Computed values

At the DFT (PBEsol) level, H atom adsorption on the (111) surface of iridium [Fm-3m] (H* in the middle of the terrace (CN = 1 to terrace Ir), one adsorbate per 8.1 Å step length, non-reconstructed (332) vicinal slab, 12.5 Å terraces, close-packed B-step with a triangular microfacet) (remark: converged only to about 0.04 eV) shows a change in the work function from the clean surface's of -0.02 eV.
According to DFT (PBEsol), copper as a solute on the (111) face of aluminum [Fm-3m] (hcp-site copper adatoms on the 13.1 Å wide terraces of non-reconstructed vicinal (332), spaced 8.5 Å apart parallel to the close-packed B step with triangular microfacets) (remark: converged only to about 0.04 eV) has a change in the work function from the clean surface's of -0.06 eV.